Calculated properties

compound & symmetry & method & result \\
\hline
ScIrPdGa & F-43m & DFT-r2SCAN & states at the Fermi level per eV per atom of its element (Sc 3d) 0.44; states at the Fermi level per eV per atom of its element (Ir 5d) 0.56; states at the Fermi level per eV per atom of its element (Pd 4d) 0.37; states at the Fermi level per eV per atom of its element (Ga 4s) 0.050; states at the Fermi level per eV per atom of its element (Ga 4p) 0.38 \\
Cu2Ba2AsP & No. 187 & DFT-r2SCAN & states at the Fermi level per eV per atom of its element (Ba 5d) 0.15; states at the Fermi level per eV per atom of its element (Cu 3d) 0.037; states at the Fermi level per eV per atom of its element (As 4s) 0.001; states at the Fermi level per eV per atom of its element (As 4p) 0.14; states at the Fermi level per eV per atom of its element (P 3p) 0.034 \\
Ga7Au3Yb & No. 167 & DFT-r2SCAN & states at the Fermi level per eV per atom of its element (Yb 5d) 0.48; states at the Fermi level per eV per atom of its element (Yb 4f) 1.53; states at the Fermi level per eV per atom of its element (Au 5d) 0.074; states at the Fermi level per eV per atom of its element (Ga 4s) 0.063; states at the Fermi level per eV per atom of its element (Ga 4p) 0.31 \\
Bi5Ca8Sb & No. 82 & r2SCAN+rVV10 & states at the Fermi level per eV per atom of its element (Ca 3d) 0.31; states at the Fermi level per eV per atom of its element (Bi 6s) 0.005; states at the Fermi level per eV per atom of its element (Bi 6p) 1.21; states at the Fermi level per eV per atom of its element (Sb 5s) 0.006; states at the Fermi level per eV per atom of its element (Sb 5p) 0.73 \\